* NaIn3As2Se2 (space group P-4m2): HSE06 computed band gap Eg 1.11 eV
* CaNiN (space group P4/mmm), -1.6% uniaxial strain along [001]: mTASK D(E) averaged from about 0.2 eV below to about 0.2 eV above EF 0.403 states/eV per atom, Fermi velocity averaged over the Fermi surface 5.639 10⁵ m/s
* TaNb3Ni2Si4 (space group Cm): GAM (remark: doubtful: it includes the strain energy of another functional's geometry) E_form -1.13 eV per atom
* In2B4PSb5 (space group P3m1): r²SCAN R at 589 nm 36.51 %, optical constant n at 589 nm 2.496, 589 nm extinction coefficient 1.872, optical constant n at 193 nm 1.278, 193 nm extinction coefficient 2.460
* Cs6BiSbS6 (space group R3m): PET-OMAD-S (machine-learned potential) C44 7.36 GPa, Poisson's ratio νH in the Hill approximation 0.329, aggregate compressional wave velocity VP 1.885 km/s, transverse wave speed cT in a polycrystalline solid 0.952 km/s, θD^el 96.03 K
* Mn2C (space group Pnnm), +1.6% uniaxial strain along [010]: MS-PBEl D(E) averaged from about 0.2 eV below to about 0.2 eV above EF 0.461 states/eV per atom, DOS spin polarization near EF -11.59 %, highest spin magnetic moment among all atomic sites 2.636 μB
* W5RuNi2 (space group P-4m2): PBEsol volume 14.1 Å³/atom
* calcite-type FeBO3 (space group R-3c), -2% uniaxial strain along [0001]: r2SCAN+rVV10 highest spin magnetic moment among all atomic sites 4.105 μB; vs observed: unstrained FeBO3 (R-3c): ordered moment = 4.7 μB (for Fe, 77 K)
* SiO2 (space group P6222): optB86b-vdW (remark: doubtful: it includes the strain energy of another functional's geometry) E − E(I41/amd) -54.30 meV atom⁻¹
* Mo3Co3Cu (space group R3m), at 8 GPa: PBEsol net magnetization 0.27 μ_B/atom
* As3SbSTe5 (space group R3m): MGGAC (remark: doubtful: the gap is so narrow that the bands may be crossed or inverted) computed minimum direct band gap 0.167 eV
* PbMoO4 (space group I4_1/amd): r2SCAN-L E_form -1.95 eV per atom; vs observed: PbMoO4 (wulfenite, I41/a): formation enthalpy = -1051.9 kJ/mol (298.15 K)
* Li2CaPbCl6 (space group R3), +3% uniaxial strain along [0001], other dimensions held: PBE0 computed minimum direct band gap 6.108 eV
* CO2 (space group Pbcn), at 1 GPa: HSE06+D3 (remark: doubtful) directionally averaged hole effective mass (harmonic mean) 2.856 m0
* Ga5Al3Se5S3 (space group P3m1), +0.75% uniaxial strain along [1-100]: HSE06+D3 average lateral strain -0.159 %
* Cr5Rh (space group P4/mmm): rMS-RPBEl (remark: doubtful) volume 12.8 Å³/atom